Simulation summary

[TASK] an O vacancy near the interface of GeO2 on Ge(001), 2.5 Å into the amorphous GeO2 from interface 2, at a site bonded to 2 Ge (remark: one site in one model; one charge is only metastable; not converged with the cell's size; the same calculation in HSE06 missed its lab check): +2/+1 CTL with respect to the VBM of Ge = -1.18 eV, +1/0 CTL with respect to the VBM of Ge = -0.75 eV